Formula & Case & Method & Remark & X-ray absorption cross-section σ at O K-edge peak 1 of 4 [Mb] & σ_abs at O K-edge peak 2 of 4 [Mb] & σ_peak (O K-edge XAS, peak 3 of 4) [Mb] & O K-edge absorption cross section at the 4th of 4 peaks [Mb] \\
\hline
low-density a-InGaZnO4 (ρ = 4.75 g/cm³) & O atom (neighbours Ga at 1.83 Å (which has 4 O), Zn at 1.94 Å (4 O), In at 2.08 Å (4 O)), melt-quench model no. 4, without defects, 1 eV smearing, energy calibration from the experimental ZnO peak position & LAK with a full core hole on r2SCAN geometries & not checked against measurements; a learned potential made the glass & 0.72 & 1.02 & 0.73 & 0.42 \\